Simulation summary

- C$_9$H$_{13}$N$_3$O in P$\bar{1}$, triclinic: r2SCAN+rVV10 number of 2p electrons per nitrogen atom in filled states 3.7, band center ε_2p − E$_{VBM}$ of occupied N states -6.04 eV
- CaCu$_3$Ge$_4$O$_{12}$ in Im$\bar{3}$, cubic: DFT (r2SCAN) number of 2p electrons per oxygen atom in filled states 5.1, band center ε_2p − E$_{VBM}$ of occupied O states -3.55 eV
- FeBe$_5$ in F$\bar{4}$3m, cubic: DFT (r2SCAN) number of 3d electrons per iron atom in filled states 6.7, Fe 3d-band center vs. E$_F$ (occupied states) -2.40 eV
- Sc$_3$Rh$_4$Ga in R$\bar{3}$m, rhombohedral: DFT (r2SCAN) number of 3d electrons per scandium atom in filled states 1.8, Sc 3d-band center vs. E$_F$ (occupied states) -2.86 eV, number of 4d electrons per rhodium atom in filled states 8.4, Rh 4d-band center vs. E$_F$ (occupied states) -2.97 eV, number of 4s electrons per gallium atom in filled states 1.2, Ga 4s-band center vs. E$_F$ (occupied states) -7.30 eV